First-principles data

| crystal | space group | system | theory | remark | result |
|---|---|---|---|---|---|
| Ru4Co5 | I4/mmm, no. 139 | - | PBEsol+SOC | doubtful | density of states N(E) averaged over approximately EF ± 0.2 eV 1.379 states/eV per atom; maximum local spin moment 0.726 μ_B; largest absolute orbital contribution to an atom's magnetic moment 0.046 μ_B |
| Hf2Mn | I4/mmm | on the lattice of Ta2Mn | HSE | - | stiffness matrix element C13 137.2 GPa; stiffness matrix element C33 349.6 GPa; stiffness matrix element C44 87.86 GPa; Hill-averaged Poisson ratio 0.301; isotropic aggregate VP 4.834 km s⁻¹; speed of sound (shear waves, polycrystal) 2.577 km s⁻¹ |
| Ti5Co6Cu | Immm, no. 71 | +3% strain along the [001] axis, no transverse cell relaxation | GGA-PBEsol | - | density of states N(E) averaged over approximately EF ± 0.4 eV 0.956 states/eV per atom; strain energy per atom 9.057 meV atom⁻¹; stress along the uniaxial loading direction (positive for tension) 7.568 GPa |
| ScTi5N6 | C2/m | at 4 GPa | GGA-PBEsol | - | calculated electronic band gap 0.00 eV |